Computed values

| Formula | Space group | Case | experimental value | Method | Remark | Result |
|---|---|---|---|---|---|---|
| PdGeS3 | Pnnm | - | - | DFT-HSE06 | - | computed lowest direct bandgap 2.44 eV |
| SnMo2O5 | C2/c | - | - | r2SCAN+rVV10 | - | computed lowest direct bandgap 1.44 eV |
| Bi2O3 | Pnma | no spin | Bi2O3 (β, tetragonal, P-421c): band gap 2.58 eV | DFT-r2SCAN | - | computed lowest direct bandgap 3.28 eV |
| Rb4NaGeO3(NH)(NH2) | P-1 | - | - | DFT-HSE06 | - | computed lowest direct bandgap 3.26 eV |
| PdTiO4 | Cmmm | - | - | HSEsol | - | computed lowest direct bandgap 1.28 eV; computed band gap in the presence of spin-orbit coupling 1.30 eV; ρ 5.97 g/cc; energy above the lowest-energy combination of other phases 56 meV atom⁻¹ |
| Cs4HgP2 | R-3m | - | - | DFT-HSE06 | - | computed lowest direct bandgap 1.81 eV; computed band gap in the presence of spin-orbit coupling 1.48 eV |
| NbP2Se7 | C2/m | - | - | r2SCAN+rVV10 | - | computed lowest direct bandgap 1.44 eV |
| GaZrTaN4 | Pnma | no spin | - | DFT-r2SCAN | - | computed lowest direct bandgap 2.00 eV |
| Nd(CN2)F | P-6m2 | - | - | r2SCANh | 4f levels left out | computed lowest direct bandgap 4.02 eV |
| Sb5B24O2N22Br6F | P1 | - | - | rev-vdW-DF2 | - | computed lowest direct bandgap 0.69 eV |
| BaSbTe3 | P21/c | - | - | DFT-r2SCAN | - | computed lowest direct bandgap 0.31 eV; computed band gap in the presence of spin-orbit coupling 0.13 eV |
| Ag3B7O13Br | F-43c | - | - | DFT-HSE06 | - | computed lowest direct bandgap 1.47 eV |
| CNCl | Pmmn | - | - | DFT-HSE06 | - | computed lowest direct bandgap 7.33 eV |
| Dy2MgS4 | Fd-3m | - | - | DFT-HSE06 | 4f levels left out | computed lowest direct bandgap 2.70 eV |
| NaSrGeRuO6 | P4/nmm | - | - | DFT-HSE06 | - | computed lowest direct bandgap 2.01 eV |
| Cr2GeO5 | Pmmn | - | - | r2SCAN+U | - | computed lowest direct bandgap 2.22 eV |